DFT results

crystal  symmetry  method  remark  heat of formation [eV atom⁻¹]
Ta5VAg2  P-4m2  r2SCAN meta-GGA  -  0.26
orthorhombic iridium niobium vanadium oxide Ir2NbVO8  Pmmm  DFT (PBEsol)  -  -1.69
tetragonal Mn7Ga intermetallic  I4/mmm  DFT (PBEsol)  -  0.00
monoclinic In2NbO8Sb  P2  WC  doubtful: it includes the strain energy of another functional's geometry  -1.86
cubic gold sulfide AuS  Fm-3m  HSE06+D3(BJ)  doubtful: it includes the strain energy of another functional's geometry  0.21
monoclinic BrCrTe  C2/m  rVV10  -  -0.55
orthorhombic Pt5Au intermetallic  Cmmm  DFT (PBEsol)  -  0.04
orthorhombic BeGe2HgP4  Aem2  PET-MAD-S 1.6 (machine-learned potential)  -  -0.12
monoclinic barium bismuth oxide BaBi2O6  C2/c  rSCAN  doubtful: it includes the strain energy of another functional's geometry  -1.52
tetragonal Sr3Al intermetallic  P4/mmm  HSE06 hybrid DFT  -  -0.05
monoclinic hafnium zirconium sulfide Hf5ZrS2  C2  BEEF-vdW  doubtful: it includes the strain energy of another functional's geometry  -0.61
tetragonal AlFeGe  I4mm  RPA@PBEsol  doubtful: it includes the strain energy of another functional's geometry  -0.13